DFT results

We ran SOGGA on intermetallic PtCu3Al3 in R3m, no. 160 and found that its near-Fermi-level density of states (DOS, window half-width ≈ 0.2 eV) is 0.340 states/eV per atom.
We ran DFT-PBEsol on intermetallic Ba4Pt in Pm-3m, no. 221 (+1.5% (001) biaxial strain, out-of-plane dimension fixed) and found that its near-Fermi-level density of states (DOS, window half-width ≈ 0.2 eV) is 0.772 states/eV per atom, its strain energy per atom is 3.241 meV atom⁻¹ and its ⟨σ∥⟩ (tension positive) is 0.675 GPa.